{"compound": "BeGeF4", "space_group": "P2_1, No. 4", "method": "r2SCAN meta-GGA", "hydrostatic piezoelectric strain constant [pC/N]": 13.9, "maximum shear piezoelectric coefficient [pC/N]": 37.7, "k²_max (thickness-shear mode) [%]": 9.1}